an adlayer of Cp on Si-terminated C54-TiSi2(111) (supercell area of 1.36 nm²) was studied in rev-vdW-DF2, where its work function (3.7 per nm²) equals 4.23 eV, its mean Bader charge per adsorbate (3.7 per nm²) equals -0.60 e, its work function (4.4 per nm²) equals 4.04 eV and its mean Bader charge per adsorbate (4.4 per nm²) equals -0.61 e.
A free-standing [100] nanowire (d = 0.48 nm) of cubic rhodium aluminide (RhAl) (space group Pm-3m) (wire stoichiometry Al2Rh2, 4 atoms in the 1D unit cell) was studied in r²SCAN (remark: this method missed its lab check on elements' work functions; magnetic here, unlike the bulk, perhaps spuriously), where its work function equals 3.99 eV.
Within r2SCAN+rVV10, pseudomorphic Ru on a WS2 monolayer (2-layer film) is found to have a work function of 4.53 eV, a shortest distance from the first layer to substrate S of 2.44 Å, a Bader charge per atom of the first layer of 0.12 e, a magnitude of the top layer's Hirshfeld spin moment per atom of 1.65 μB and a top layer's d-band centre relative to the Fermi level of -1.36 eV.
ethylbenzene-covered Ru(10-15) (1.69 nm² cell, PhEt: ethylbenzene) was studied in rev-vdW-DF2 (remark: at best metastable in rev-vdW-DF2; a forced packing, past saturation), where its work function (3.0 per nm²) equals 3.34 eV and its mean Bader charge per adsorbate (3.0 per nm²) equals -0.38 e.
Within rev-vdW-DF2, a layer of adsorbed NH2 on Si-terminated HfSi(210) (lattice parameters b < c < a) (supercell area of 1.07 nm²) (remark: the surface itself rearranges; at best metastable in rev-vdW-DF2) is found to have a work function (13.1 per nm²) of 2.79 eV and a mean Bader charge per adsorbate (13.1 per nm²) of -0.67 e.
Within rev-vdW-DF2, an adlayer of atomic H on Si-terminated MnP-type RhSi(011) (axes b < a < c) (1.58 nm² cell) is found to have a work function (12.6 per nm²) of 5.13 eV, a mean Bader charge per adsorbate (12.6 per nm²) of -0.30 e, a work function (15.2 per nm²) of 5.16 eV, a mean Bader charge per adsorbate (15.2 per nm²) of -0.26 e, a work function (17.7 per nm²) of 4.93 eV and a mean Bader charge per adsorbate (17.7 per nm²) of -0.25 e.
A freestanding 1.82-nm-thick (110)-oriented thin film of cubic nickel monoaluminide (NiAl) (space group Pm-3m) (9-atomic-layer slab, ordered N adsorption on the top side at a coverage of 8.6 × 10¹⁴ atoms/cm²) was studied in r²SCAN (remark: this method missed its lab check on elements' work functions; the adsorbed layer is unstable against desorbing as molecules), where its work function (mean of the top and bottom faces) equals 5.36 eV.
Within rev-vdW-DF2, an adlayer of SiF on Si-terminated CoSi2(111) (1.12 nm² cell) (remark: at best metastable in rev-vdW-DF2; lies above a mixture of thinner and denser layers in rev-vdW-DF2) is found to have a work function (12.6 per nm²) of 6.46 eV and a mean Bader charge per adsorbate (12.6 per nm²) of 0.09 e.
A freestanding 0.73-nm-thick (111)-oriented thin film of cubic molybdenum (Mo) (space group Im-3m) (8 monolayers) was studied in RPBE on rescaled r2SCAN geometries (remark: this method missed its lab check on elements' work functions), where its work function equals 3.92 eV.
an Pt(100) substrate with a pseudomorphic Co coating (2-layer film) was studied in r2SCAN+rVV10 (remark: the program warned about an electronic state), where its work function equals 4.05 eV, its shortest distance from the first layer to substrate Pt equals 2.63 Å, its Bader charge per atom of the first layer equals 0.24 e, its magnitude of the top layer's Hirshfeld spin moment per atom equals 2.10 μB and its top layer's d-band centre relative to the Fermi level equals -1.87 eV.
A free-standing [110] nanowire (d = 2.66 nm) of cubic aluminium (Al) (space group Fm-3m) (99 atoms per unit cell) was studied in PBEsol on rescaled r2SCAN geometries (remark: this method missed its lab check on elements' work functions), where its work function equals 4.15 eV.
Within rev-vdW-DF2, an adlayer of RhCp on Rh(111) (supercell area of 1.57 nm²) is found to have a work function (5.7 per nm²) of 4.42 eV and a mean Bader charge per adsorbate (5.7 per nm²) of -0.05 e.
Within rev-vdW-DF2, the SiH* adlayer on Mo–Si-terminated tetragonal MoSi2(110) (supercell area of 1.25 nm²) is found to have a work function (0.8 per nm²) of 4.48 eV, a mean Bader charge per adsorbate (0.8 per nm²) of -0.29 e, a work function (2.4 per nm²) of 4.59 eV, a mean Bader charge per adsorbate (2.4 per nm²) of -0.11 e, a work function (5.6 per nm²) of 4.62 eV and a mean Bader charge per adsorbate (5.6 per nm²) of -0.09 e.
A free-standing [100] nanowire (d = 1.01 nm) of cubic platinum (Pt) (space group Fm-3m) (21 atoms per unit cell) was studied in PBEsol (remark: this method missed its lab check on elements' work functions), where its work function equals 5.33 eV.
Within rev-vdW-DF2, the Cu(111) surface with a cyclopentadienyl adlayer (supercell area of 1.41 nm²) is found to have a work function (0.7 per nm²) of 4.54 eV, a mean Bader charge per adsorbate (0.7 per nm²) of -0.26 e, a work function (1.4 per nm²) of 4.23 eV, a mean Bader charge per adsorbate (1.4 per nm²) of -0.31 e, a work function (2.1 per nm²) of 4.02 eV and a mean Bader charge per adsorbate (2.1 per nm²) of -0.34 e.
Si-terminated Mo3Si(110) with an adlayer of SiCl (supercell area of 1.35 nm²) was studied in rev-vdW-DF2 (remark: at best metastable in rev-vdW-DF2; lies above a mixture of thinner and denser layers in rev-vdW-DF2), where its work function (10.3 per nm²) equals 5.37 eV, its mean Bader charge per adsorbate (10.3 per nm²) equals -0.06 e, its work function (11.1 per nm²) equals 5.61 eV and its mean Bader charge per adsorbate (11.1 per nm²) equals -0.04 e.
C/Co(0001) adlayer system with atomic C (supercell area of 0.85 nm²) was studied in rev-vdW-DF2, where its work function (1.2 per nm²) equals 5.32 eV and its mean Bader charge per adsorbate (1.2 per nm²) equals -0.63 e.
A freestanding 0.85-nm-thick (110)-oriented thin film of cubic AlIr (space group Pm-3m) (4 monolayers) was studied in PBEsol on rescaled r2SCAN geometries (remark: this method missed its lab check on elements' work functions), where its work function equals 5.17 eV.
pseudomorphic V on Cu(100) (1 monolayer) was studied in r2SCAN+rVV10, where its work function equals 4.91 eV, its shortest distance from the first layer to substrate Cu equals 2.62 Å, its Bader charge per atom of the first layer equals 0.32 e, its magnitude of the top layer's Hirshfeld spin moment per atom equals 0.79 μB and its top layer's d-band centre relative to the Fermi level equals 0.52 eV.
a lone titanium (Ti) atom on free-standing pristine graphene, lattice stretched 2% in both in-plane directions (adatom binding site, substrate supercell of 72 atoms) was studied in r2SCAN+rVV10, where its work function (on the atom's side) equals 3.61 eV.
Within rev-vdW-DF2, atomic carbon adsorbed as a layer on Al-terminated θ-CuAl2(001) (supercell area of 1.46 nm²) is found to have a work function (0.7 per nm²) of 4.08 eV and a mean Bader charge per adsorbate (0.7 per nm²) of -2.55 e.
an Rh(110) substrate with a pseudomorphic Au coating (2-layer film) was studied in r2SCAN+rVV10 (remark: the slab's magnetism may be an artefact), where its work function equals 5.06 eV, its shortest distance from the first layer to substrate Rh equals 2.81 Å, its Bader charge per atom of the first layer equals -0.08 e, its magnitude of the top layer's Hirshfeld spin moment per atom equals 0.00 μB and its top layer's d-band centre relative to the Fermi level equals -3.51 eV.
Within rev-vdW-DF2, Al-terminated RuAl(100) with an adlayer of AlCl (supercell area of 1.07 nm²) (remark: at best metastable in rev-vdW-DF2) is found to have a work function (11.2 per nm²) of 4.72 eV and a mean Bader charge per adsorbate (11.2 per nm²) of -0.13 e.
A free-standing [2-1-10] nanowire (d = 0.6 nm) of hexagonal tungsten monocarbide (WC) (space group P-6m2) (wire stoichiometry W4C4, 8 atoms in the 1D unit cell) was studied in RPBE on rescaled r2SCAN geometries (remark: this method missed its lab check on elements' work functions), where its work function equals 4.59 eV.